Within PBE+D3(BJ), In4P3Sb (space group I-42m) is found to have a calculated widest gap near the Fermi level of 0.387 eV and a calculated gap between filled and empty levels of 0.387 eV.